DFT results

## Na2ZnSnO4 [P2/m]
r²SCAN+rVV10 results
formation energy from the elements: -1.88 eV/atom